Formula; System; Theory; Remark; Result
Pca2_1 HfO2 (100) slab in vacuum (6 cation layers); polar axis c, 1×2 cell, bare, doped with 1 Y for Hf and 1 interstitial H per 51 Å² cell, dopants in the second cation layer; r2SCAN on r2SCAN+rVV10 geometries; "not checked against measurements; includes a move of the H to the surface"; "solution energy (taking up bixbyite Y2O3 and H2O and giving off monoclinic HfO2) -0.745 eV per Y; change on doping in the vacuum-level step (face near the dopants minus far face) -1.57 eV"
Pca2_1 Hf0.5Zr0.5O2 (111) slab in vacuum (6 cation layers); polar axis c, Hf and Zr in alternate planes, 1×2 cell, with 2 × (OH⁻ added on the positive face and H⁺ added on the negative face), doped with 2 Y for Hf and 1 O vacancy per 91 Å² cell, dopants in the outermost cation layer at the polarization's negative face; one-shot HSE06 on r2SCAN+rVV10 orbitals and geometries; "not checked against measurements; includes a lasting rearrangement of the host"; solution energy (taking up bixbyite Y2O3 and giving off monoclinic HfO2) -0.693 eV per Y
Pca2_1 ZrO2 (111) slab in vacuum (6 cation layers); polar axis c, with 1 × (OH⁻ added on the positive face and H⁺ added on the negative face), doped with 2 Y for Zr and 1 O vacancy per 46 Å² cell, dopants in the outermost cation layer at the polarization's positive face; LDA on r2SCAN+rVV10 geometries; "not checked against measurements; includes a lasting rearrangement of the host"; solution energy (taking up bixbyite Y2O3 and giving off monoclinic ZrO2) -0.823 eV per Y